Calculated properties

Task: estimate the r2SCAN meta-GGA result for monoclinic Cu2 S3 Se1 Tl2 (space group C2).
Answer: electric field gradient V$_{zz}$ at Se -20.5 ×10²¹ V/m² and η$_{Q}$(Se) 0.34

Task: estimate the r2SCAN+U result for Cd2PdNpO6 (space group C2/m).
Answer: electric field gradient V$_{zz}$ at Cd -10.7 ×10²¹ V/m² and η$_{Q}$(Cd) 0.72